Simulation summary

At the r²SCAN level, BaIn6Ge2 in #123 shows a calculated bandgap energy of 0.00 eV.
According to r²SCAN, Mg4NiPt5 in #123 has a calculated bandgap energy of 0.00 eV.
At the HSE level, YbCoGaO4 in #160 shows a calculated bandgap energy of 3.06 eV.
At the r2SCAN+U level, Li5MnO4 in P-1 shows a calculated bandgap energy of 2.94 eV.
According to r²SCAN, Th2Ni4ZnSi3 in #115 has a calculated bandgap energy of 0.00 eV.
At the HSE level, CsGdZnSe3 in #63 shows a calculated bandgap energy of 3.04 eV.
At the HSE level, Cs2SrMgF6 in #123 shows a calculated bandgap energy of 8.60 eV.
According to r2SCAN+rVV10, Sr2PtSb2 in #12 has a calculated bandgap energy of 0.00 eV.
At the HSE level, Rb2KAgF5 in #12 shows a calculated bandgap energy of 1.95 eV.
According to HSE, NaLi2TlCl6 in #146 has a calculated bandgap energy of 3.55 eV.
According to HSE, GeTeCl in #2 has a calculated bandgap energy of 0.56 eV.
According to HSE, Ag6BrF7 in #146 has a calculated bandgap energy of 0.27 eV.
At the r2SCAN+rVV10 level, La8PtSe4S3 in #166 shows a calculated bandgap energy of 0.00 eV.
At the HSE level, RbP5 in #26 shows a calculated bandgap energy of 2.05 eV.
At the HSE level, Y5Sb4As in #139 shows a calculated bandgap energy of 0.00 eV.
According to HSE, NaUO2(BO3) in #57 has a calculated bandgap energy of 3.92 eV.